First-principles data

amorphous InGaZnO4 with a low mass density of 5.24 g cm⁻³, O atom (bonded to 2 Ga and 1 Zn; 3.26 Å from the defect) at interstitial H (charge +1; as a hydroxyl; nearest metals Zn at 2.4 Å, Zn at 2.5 Å, In at 2.7 Å, Ga at 3.5 Å and In at 3.6 Å) / DFT-r2SCAN (remark: such values missed their lab check; a learned potential made the glass) / ¹⁷O quadrupolar coupling constant C_Q: 3.92 MHz / EFG asymmetry parameter η: 0.72
a-Ga2O3, O atom (bonded to 4 Ga; to 3 Ga without the defect; 2.99 Å from the defect) at an O vacancy (charge 0; the missing O was bonded to 3 Ga; nearest metals Ga at 1.4 Å, Ga at 1.5 Å, Ga at 2.3 Å, Ga at 3.2 Å and Ga at 3.6 Å) / HSE06 on r2SCAN geometries (remark: such values missed their lab check; a learned potential made the glass) / ¹⁷O quadrupolar coupling constant C_Q: -3.29 MHz
In-Zn-O in the amorphous phase (In:Zn at. ratio 1:1), O atom (bonded to 2 In and 1 Zn; to 2 In and 2 Zn without the defect; 3.39 Å from the defect) at an O vacancy holding one H (charge -1; as H on metal; the missing O was bonded to 2 In and 1 Zn; nearest metals In at 1.9 Å, Zn at 2.1 Å, In at 2.2 Å, In at 3.2 Å and Zn at 3.6 Å) / HSE06 on r2SCAN geometries (remark: such values missed their lab check; a learned potential made the glass; the structure isn't a minimum in HSE06; it may ionize in a larger cell; metals trap two of the electrons, and in HSE06 such forms are almost never as stable as charge +1) / ¹⁷O quadrupolar coupling constant C_Q: -2.12 MHz
amorphous InGaZnO_x (In/Ga/Zn molar ratio 4/2/3), O atom (neighbours Ga at 1.90 Å (which has 4 O), Zn at 1.96 Å (4 O), In at 2.13 Å (5 O), Zn at 2.14 Å (4 O); 2.1 Å from the defect) at an O vacancy (charge +2; the missing O was bonded to 1 Ga and 2 Zn; nearest metals Zn at 2.0 Å, Ga at 2.1 Å, Zn at 2.3 Å, In at 3.5 Å and Ga at 3.6 Å) / LAK on r2SCAN geometries (remark: such values missed their lab check; a learned potential made the glass) / ¹⁷O quadrupolar coupling constant C_Q: 1.95 MHz / EFG asymmetry parameter η: 0.26
amorphous InGaZnO_x (In/Ga/Zn molar ratio 2/3/1), O atom (bonded to 2 In and 1 Ga; 3.68 Å from the defect) at an O vacancy (charge 0; the missing O was bonded to 2 In, 1 Ga and 1 Zn; nearest metals Ga at 1.6 Å, In at 1.7 Å, Zn at 2.1 Å, In at 2.5 Å and In at 3.5 Å) / LAK on r2SCAN geometries (remark: such values missed their lab check; a learned potential made the glass) / ¹⁷O quadrupolar coupling constant C_Q: 5.40 MHz
In-Ga-O in the amorphous phase (In:Ga at. ratio 2:1), O atom (bonded to 1 In and 2 Ga at 1.89 to 2.15 Å), defect-free, quenched sample 2 / LAK on r2SCAN geometries (remark: such values missed their lab check; a learned potential made the glass) / ¹⁷O quadrupolar coupling constant C_Q: 4.01 MHz
amorphous InGaZnO_x (In/Ga/Zn molar ratio 5/1/6), O atom (bonded to 2 In and 1 Zn; 2.39 Å from the defect) at interstitial H (charge +1; as a hydroxyl; nearest metals Zn at 2.5 Å, Zn at 2.6 Å, In at 2.7 Å, In at 3.0 Å and Zn at 3.3 Å) / HSE06 on r2SCAN geometries (remark: such values missed their lab check; a learned potential made the glass) / ¹⁷O quadrupolar coupling constant C_Q: 4.68 MHz
amorphous InGaZnO_x (In/Ga/Zn molar ratio 5/1/3), O atom (bonded to 1 In, 1 Ga and 2 Zn; 3.85 Å from the defect) at interstitial H (charge -1; as a hydroxyl; nearest metals Zn at 2.4 Å, In at 2.5 Å, In at 2.6 Å, In at 2.9 Å and In at 3.1 Å) / DFT-r2SCAN (remark: such values missed their lab check; a learned potential made the glass; it may ionize in a larger cell; metals trap two of the electrons, and in HSE06 such forms are almost never as stable as charge +1; includes a lasting rearrangement of the glass) / ¹⁷O quadrupolar coupling constant C_Q: -2.42 MHz / EFG asymmetry parameter η: 0.39
amorphous InGaZnO_x (In/Ga/Zn molar ratio 1/3/2), O atom (bonded to 1 In and 2 Ga; to 1 In, 2 Ga and 1 Zn without the defect; 1.55 Å from the defect) at an O vacancy (charge +2; the missing O was bonded to 2 In and 1 Ga; nearest metals Ga at 2.0 Å, Ga at 2.4 Å, In at 2.4 Å, In at 3.0 Å and Ga at 3.0 Å) / DFT-r2SCAN (remark: such values missed their lab check; a learned potential made the glass; includes a lasting rearrangement of the glass) / ¹⁷O quadrupolar coupling constant C_Q: 3.67 MHz / EFG asymmetry parameter η: 0.44
amorphous InGaZnO_x (In/Ga/Zn molar ratio 1/1/2), O atom (bonded to 2 In and 1 Zn; 3.66 Å from the defect) at interstitial H (charge -1; as a hydroxyl; nearest metals Ga at 2.5 Å, In at 2.7 Å, Ga at 2.8 Å, In at 3.0 Å and Zn at 3.1 Å) / LAK on r2SCAN geometries (remark: such values missed their lab check; a learned potential made the glass; the structure isn't a minimum in HSE06; metals trap two of the electrons, and in HSE06 such forms are almost never as stable as charge +1; includes a lasting rearrangement of the glass) / ¹⁷O quadrupolar coupling constant C_Q: 3.99 MHz
amorphous InGaZnO_x (In/Ga/Zn molar ratio 1/3/6), O atom (bonded to 1 In, 1 Ga and 2 Zn; to 1 In, 1 Ga and 1 Zn without the defect; 3.00 Å from the defect) at an O vacancy holding one H (charge -1; as H on metal; the missing O was bonded to 2 In, 1 Ga and 1 Zn; nearest metals In at 2.0 Å, Zn at 2.0 Å, Ga at 2.5 Å, In at 2.6 Å and Zn at 3.1 Å) / LAK on r2SCAN geometries (remark: such values missed their lab check; a learned potential made the glass; the structure isn't a minimum in HSE06; metals trap two of the electrons, and in HSE06 such forms are almost never as stable as charge +1; includes a lasting rearrangement of the glass) / ¹⁷O quadrupolar coupling constant C_Q: 2.59 MHz
amorphous InGaZnO_x (In/Ga/Zn molar ratio 1/1/4), O atom (bonded to 1 In and 3 Zn at 1.91 to 2.13 Å), defect-free, quenched sample 4 / HSE06 on r2SCAN geometries (remark: such values missed their lab check; a learned potential made the glass) / ¹⁷O quadrupolar coupling constant C_Q: 3.24 MHz
In-Ga-O in the amorphous phase (In:Ga at. ratio 1:1), O atom (bonded to 1 In and 2 Ga at 1.85 to 2.14 Å), defect-free, quenched sample 4 / DFT-r2SCAN (remark: such values missed their lab check; a learned potential made the glass) / ¹⁷O quadrupolar coupling constant C_Q: 6.22 MHz / EFG asymmetry parameter η: 0.12
In-Zn-O in the amorphous phase (In:Zn at. ratio 1:2), O atom (bonded to 1 In and 3 Zn at 1.96 to 2.21 Å), defect-free, quenched sample 1 / r2SCAN with semicore states (remark: such values missed their lab check; a learned potential made the glass) / ¹⁷O quadrupolar coupling constant C_Q: 4.51 MHz
In-Zn-O in the amorphous phase (In:Zn at. ratio 1:3), O atom (bonded to 4 Zn at 1.91 to 2.14 Å), defect-free, quenched sample 4 / HSE06 on r2SCAN geometries (remark: such values missed their lab check; a learned potential made the glass) / ¹⁷O quadrupolar coupling constant C_Q: 4.20 MHz
amorphous InGaZnO_x (In/Ga/Zn molar ratio 2/1/2), O atom (bonded to 2 In and 1 Zn; 1.61 Å from the defect) at an O vacancy holding two H (charge +2; as one H on metal and a hydroxyl; the missing O was bonded to 2 In and 2 Zn; nearest metals In at 2.2 Å, In at 2.6 Å, Zn at 2.7 Å, Zn at 3.0 Å and In at 3.8 Å) / DFT-r2SCAN (remark: such values missed their lab check; a learned potential made the glass; the structure isn't a minimum in HSE06) / ¹⁷O quadrupolar coupling constant C_Q: 4.13 MHz / EFG asymmetry parameter η: 0.86
amorphous InGaZnO_x (In/Ga/Zn molar ratio 1/4/1), O atom (bonded to 2 In and 1 Ga; 2.97 Å from the defect) at interstitial H (charge +1; as a hydroxyl; nearest metals In at 2.5 Å, In at 2.7 Å, Ga at 3.0 Å, In at 3.2 Å and In at 3.3 Å) / LAK on r2SCAN geometries (remark: such values missed their lab check; a learned potential made the glass) / ¹⁷O quadrupolar coupling constant C_Q: 4.05 MHz
amorphous InGaZnO_x (In/Ga/Zn molar ratio 10/1/1), O atom (bonded to 2 In and 1 Ga; 2.55 Å from the defect) at an O vacancy (charge +2; the missing O was bonded to 2 In, 1 Ga and 1 Zn; nearest metals Zn at 1.9 Å, In at 2.3 Å, In at 2.5 Å, Ga at 2.5 Å and Ga at 3.6 Å) / LAK on r2SCAN geometries (remark: such values missed their lab check; a learned potential made the glass) / ¹⁷O quadrupolar coupling constant C_Q: 4.81 MHz
amorphous InGaZnO_x (In/Ga/Zn molar ratio 4/1/1), O atom (bonded to 3 In and 1 Zn at 2.01 to 2.34 Å), defect-free, quenched sample 3 / DFT-r2SCAN (remark: such values missed their lab check; a learned potential made the glass) / ¹⁷O quadrupolar coupling constant C_Q: 2.73 MHz / EFG asymmetry parameter η: 0.58
amorphous InGaZnO_x (In/Ga/Zn molar ratio 2/1/1), O atom (bonded to 1 In, 1 Ga and 1 Zn at 1.82 to 2.08 Å) (the lower in coupling of 2 such), defect-free, quenched sample 2 / HSE06 on r2SCAN geometries (remark: such values missed their lab check; a learned potential made the glass; the sign means little, as η is near 1) / ¹⁷O quadrupolar coupling constant C_Q: -5.37 MHz
amorphous InGaZnO_x (In/Ga/Zn molar ratio 3/1/2), O atom (neighbours Ga at 1.88 Å (which has 5 O), Zn at 2.08 Å (5 O), In at 2.09 Å (5 O), Zn at 2.19 Å (5 O); 3.2 Å from the defect) at an O vacancy holding one H (charge +1; as H on metal; the missing O was bonded to 3 In; nearest metals In at 2.1 Å, In at 2.2 Å, In at 2.6 Å, Zn at 3.3 Å and Zn at 3.5 Å) / DFT-r2SCAN (remark: such values missed their lab check; a learned potential made the glass) / ¹⁷O quadrupolar coupling constant C_Q: 3.51 MHz / EFG asymmetry parameter η: 0.77
In-Ga-O in the amorphous phase (In:Ga at. ratio 3:1), O atom (bonded to 3 In and 1 Ga at 1.87 to 2.30 Å), defect-free, quenched sample 3 / r2SCAN with semicore states (remark: such values missed their lab check; a learned potential made the glass) / ¹⁷O quadrupolar coupling constant C_Q: -2.47 MHz